DFT results

Q: What does DFT (r2SCAN) give for Ag3 In2 Rb1 in Cmcm, #63?
A: The phonon-limited electrical resistivity at 300 K in the lowest-resistivity direction is 24.84 uOhm cm.

Task: estimate the Eliashberg theory (on r2SCAN's linear response, with PBEsol's spin-orbit correction) result for Al6 Ta1 Ti1 in P4/mmm, #123.
Answer: r2SCAN electronic specific heat coefficient γ, including any spin-orbit correction 5.05 mJ/(mol K²), r2SCAN superconducting critical temperature from the anisotropic Eliashberg equations with any spin–orbit coupling (SOC) correction applied 0.0 K, electron-phonon interaction constant λ 0.12, T_c (isotropic Migdal–Eliashberg) 0.0 K, r2SCAN λ⟨ω²⟩ with spin-orbit correction where applied 126 meV² and logarithmic average phonon frequency ω_log in r2SCAN, including any spin-orbit correction 28.6 meV

Q: What does DFT (r2SCAN) give for the (11-20) surface of Sc2Rh3Zn in P-3m1?
A: The workfunction is 4.11 eV.

Task: estimate the r2SCAN+rVV10 result for a (40-3)-oriented surface of In5 Rh2 in C2/m, #12.
Answer: E_surf 1.14 J/m²